Within r2SCAN, an O vacancy near the interface of HfSiO4 on Si(001) (0.7 Å into the amorphous HfSiO4 from interface 2, the lower (001) face of Si against HfSiO4, at a site bonded to 2 Hf + 1 Si) (remark: one site in one model; one charge is only metastable; not converged with the cell's size; a lower structure may be missing; the same calculation in HSE06 missed its lab check) is found to have a Fermi energy relative to the Si VBM at which charge states +2 and +1 are equally stable of -0.15 eV and a Fermi energy relative to the Si VBM at which charge states +2 and 0 are equally stable of -0.27 eV.
Within TASK, the N_Si point defect near the Si$_{3}$N$_{4}$/Si(001) interface (2.1 Å into the Si from interface 1) (remark: one site in one model; one charge is only metastable; includes a wider rearrangement of the stack; the same calculation in HSE06 missed its lab check) is found to have a Fermi energy relative to the Si VBM at which charge states -1 and -2 are equally stable of 1.05 eV.